When triclinic Zn₃CdSSe₂Te (P1) (-0.8% strain applied along the [001] axis) is calculated with LDA, the calculated Eg is 0.80 eV. When rhombohedral Mg₂AlGa₃O₈ (R3̄m) is calculated with HSE, the calculated Eg is 5.38 eV.